Computed values

DFT (PBEsol) run on TaMoCN [No. 187], P substituting for N, sublattice concentration 1/8 finished: substitution energy = 1.75 eV